Computed values

An As vacancy (charge +1; 7.9 Å into the In0.5Ga0.5As from the interface; nearest its centre are In at 2.1 Å, In at 2.1 Å and Ga at 3.0 Å) in a stack of Al2O3/In0.5Ga0.5As(001) stack (cation-terminated substrate) was studied in PBEsol on HSE06 geometries (remark: atoms' shifts narrowly missed their lab check; one small model of the interface; the alloy is an ordered stand-in), where its change in As 3d binding energy on introducing the defect (initial-state model, 2-atom average for the lower-valued of 2 kinds of site 4.2 Å from the defect centre) equals 0.08 eV, its initial-state ΔBE(As 3d) due to the defect (single atom, higher ΔBE of 2 site types 4.2 Å from defect center) equals 0.13 eV, its defect-induced As 3d XPS binding energy shift in the initial-state approximation for the one atom of the lower-valued of 2 types located 4.3 Å from the center of the defect equals 0.16 eV, its average initial-state As 3d BE shift due to the defect for the 2 atoms in the higher-valued of 2 groups 4.3 Å from its center equals 0.27 eV and its initial-state Ga 2p XPS shift produced by the defect at a single atomic site 4.8 Å from its center equals 0.18 eV. Within HSE06 ΔSCF on r2SCAN geometries, the complex formed by an O vacancy and a Ti substitutional on Hf in monoclinic HfO2 (charge +2, on the O site with 3 Hf at 2.04 to 2.14 Å, atom: Hf with 6 O at 2.03 to 2.20 Å, 2.3 Å from the defect) (remark: such values missed their lab check, which had only other elements; the frozen core may make Hf's shifts 10 to 20% too large) is found to have a Hf 4f XPS chemical shift relative to the defect-free host of 0.58 eV. Within harmonic transition-state theory on RPBE//rev-vdW-DF2, the dissociation of adsorbed Ta(CH3)3 into adsorbed Ta(CH3)2 and CH3 on the Si-terminated TaSi2(10-12) surface is found to have a log10(k_rev/s⁻¹) at 300 °C, per site at unit coverages of 4.7. a perovskite-type SrTiO3/BaTiO3 superlattice with (110) interfaces (1 and 3 cation planes in turn, stress-free, space group Pm, pseudocubic axes a ≤ b) was studied in PBEsol (remark: the same calculation in PBEsol on the r2SCAN+rVV10 structure missed its lab check), where its electronic dielectric constant along a equals 6.04, its high-frequency dielectric constant along b equals 6.04 and its optical dielectric constant along the c axis equals 6.12.